Within r2SCAN+U shifted to the HSE06 gap, NaMoO(PO4) in C2/c, no. 15 is found to have an onset of direct absorption at 10 per μm of 0.84 eV and an efficiency of an ideal solar cell 0.5 μm thick by direct absorption of 24.1 %.